Compound; Space group; System; Method; Result; observed
Ge3Se4; Pm; -; r2SCAN+rVV10; "ρ 5.12 g/cm³; energy above the convex hull of competing phases 95 meV per atom; atomization energy per atom 3.46 eV/atom; total density of states (TDOS) at EF 0.12 per eV per atom"; -
SiO2; C2/m; -; r2SCAN meta-GGA; "ρ 2.83 g/cm³; energy above the convex hull of competing phases 288 meV per atom; atomization energy per atom 6.18 eV/atom"; "SiO2 (low-tridymite): density = 2.26 g/cm³ (298 K); SiO2 (phase not stated): cohesive energy = 1857 kJ/mol (atomisation enthalpy)"
BaCa2(AsO4)2; R-3; -; r2SCAN meta-GGA; "ρ 4.68 g/cm³; energy above the convex hull of competing phases 19 meV per atom; atomization energy per atom 5.15 eV/atom"; -
BiInWSe5; P-1; -; r2SCAN+rVV10; "ρ 7.45 g/cm³; energy above the convex hull of competing phases 40 meV per atom; atomization energy per atom 3.93 eV/atom"; -
Sc3MgPtP5; R-3m; -; r2SCAN+rVV10; "ρ 4.65 g/cm³; atomization energy per atom 5.08 eV/atom; total density of states (TDOS) at EF 0.179 per eV per atom"; -
RbFe5Ti5F36; P2/m; -; r2SCAN+U; "ρ 2.28 g/cm³; energy above the convex hull of competing phases 29 meV per atom"; -
VO(PO4); Ama2; -; r2SCAN meta-GGA; "ρ 2.46 g/cm³; energy above the convex hull of competing phases 39 meV per atom; atomization energy per atom 5.57 eV/atom"; -
Er(OH)Se; P213; -; r2SCAN+rVV10; "ρ 7.28 g/cm³; energy above the convex hull of competing phases 2 meV per atom"; -
Fe5Co3Al20; Amm2; -; r2SCAN meta-GGA; "ρ 4.29 g/cm³; energy above the convex hull of competing phases 2 meV per atom; atomization energy per atom 4.20 eV/atom; total density of states (TDOS) at EF 0.28 per eV per atom"; -
Ru2P2Se; Cmc21; -; r2SCAN+rVV10; "ρ 7.30 g/cm³; energy above the convex hull of competing phases 220 meV per atom; atomization energy per atom 5.10 eV/atom; total density of states (TDOS) at EF 0.09 per eV per atom"; -
NaMgSi3N5; P21; -; r2SCAN meta-GGA; "ρ 3.17 g/cm³; energy above the convex hull of competing phases 81 meV per atom; atomization energy per atom 5.27 eV/atom"; -
BiIn2Se5; C2/m; no spin; r2SCAN+rVV10; "ρ 6.57 g/cm³; atomization energy per atom 3.21 eV/atom"; -
Y2Mg2RuIr4Zn3; Pm; -; r2SCAN meta-GGA; "ρ 10.63 g/cm³; energy above the convex hull of competing phases 31 meV per atom; atomization energy per atom 4.78 eV/atom; total density of states (TDOS) at EF 0.41 per eV per atom"; -
Ca2TiVN4; P4mm; -; r2SCAN meta-GGA; "ρ 3.70 g/cm³; energy above the convex hull of competing phases 81 meV per atom"; -
NbCr2C2; R-3m; -; r2SCAN meta-GGA; "ρ 6.51 g/cm³; atomization energy per atom 5.95 eV/atom; total density of states (TDOS) at EF 0.416 per eV per atom"; -
Cr3WO6; R3; -; r2SCAN+U; "ρ 7.04 g/cm³; energy above the convex hull of competing phases 83 meV per atom"; -